Q: What does r2SCAN-D4//ωB97X-D3(BJ) give for gaseous LaCl3(py) (name: trichloro(pyridine)lanthanum) (remark: not checked against measurements)?
A: The IE_v is 9.51 eV, the adiabatic ionization energy (AIE) is 9.16 eV, the EA_v is 1.03 eV, the adiabatic electron affinity is 1.59 eV and the first VDE of the corresponding monoanion is 1.93 eV.

Q: What does PBEsol on HSE06 geometries give for the Sn–O complex (Sn_Hf–Oᵢ) in monoclinic hafnium oxide (space group P2₁/c) (charge -1, spin 1/2, about C1 symmetry, nucleus: O with 1 O at 2.04 Å and 3 Hf at 2.08 to 2.20 Å, 2.04 Å from the atom with the most spin) (remark: this charge is never the stable one)?
A: The ¹⁷O isotropic hyperfine coupling constant is -35.2 MHz, the axial component of the ¹⁷O hyperfine tensor, (A∥ − A_iso)/2 is -60.3 MHz, the e²qQ/h for ¹⁷O is -3.83 MHz and the N↑ − N↓ in the atom's Voronoi cell is 0.372 electrons.

Q: What does optB88-vdW//rev-vdW-DF2 give for dissociation of adsorbed SiI₂OC(CH₃)(CHC(CH₃)(O)) into adsorbed SiIOC(CH₃)(CHC(CH₃)(O)) and an adsorbed I atom on the Co/Si-terminated (110) surface of CoSi₂ (remark: not checked against measurements)?
A: The reaction energy with each species adsorbed separately is -0.21 eV.

Task: estimate the r²SCAN result for an O vacancy with added 2 F near the interface of HfO2/SiO2 on Si(001) (model 2) (0.0 Å into the Si from interface 1, the upper (001) face of Si against SiO2) (remark: one site in one model; shallow levels aren't counted).
Answer: stable charge state throughout the Si band gap 0.00 e

Task: estimate the HSE06 on r2SCAN geometries result for an O atom (bonded to 1 In and 2 Ga; 3.87 Å from the defect) at an O vacancy with one H 3.6 Å away (charge -1; as H on metal; the missing O was bonded to 3 In and 1 Ga; the metals nearest to the vacant site are Ga at 1.3 Å, In at 1.7 Å, In at 2.6 Å, In at 2.6 Å and In at 3.7 Å) in amorphous In-Ga oxide (In:Ga = 3:1) (remark: such values missed their lab check; a learned potential made the glass; metals trap two of the electrons, and in HSE06 such forms are almost never as stable as charge +1).
Answer: ¹⁷O NMR quadrupolar coupling parameter C_Q 6.03 MHz

Q: What does HSE06 give for the Y–Y complex (Y_Al–Y_Al) in aluminum nitride (AlN) (charge -1, spin 1/2, about Cs symmetry, nucleus: N with 4 Al at 1.87 to 1.94 Å, 3.64 Å from the atom with the most spin) (remark: the sign means little, as η is near 1)?
A: The ¹⁴N nuclear quadrupole coupling constant is 0.16 MHz and the EFG asymmetry parameter η is 0.90.

Q: What does r2SCAN+rVV10//rev-vdW-DF2 give for the reaction MoCp2Cl2(g) + 10/3 O3(g) → Mo(s) + Cl2(g) + 10 CO(g) + 5 H2(g) (remark: this method missed its lab check, putting depositions too far uphill)?
A: The reaction energy from total electronic energies is -10.39 eV, the reaction free energy at 200 °C with each gas at 1 bar is -20.08 eV, the reaction free energy at 300 °C with each gas at 1 bar is -21.81 eV and the reaction free energy at 400 °C with each gas at 1 bar is -23.54 eV.

Q: What does harmonic transition-state theory on rev-vdW-DF2 give for the surface reaction CHCHCHCHCHCH_ads → CHCHCHCHCHC_ads + H_ads on single-crystal Pt(111) (remark: this method missed its lab check on barriers)?
A: The 200 °C forward rate constant, log10(k/s⁻¹) is 7.0, the 300 °C forward rate constant, log10(k/s⁻¹) is 8.1, the 400 °C forward rate constant, log10(k/s⁻¹) is 8.8 and the log10 of the reverse rate coefficient in s⁻¹ per surface site at 300 °C, for unit coverages of the reacting species is 5.8.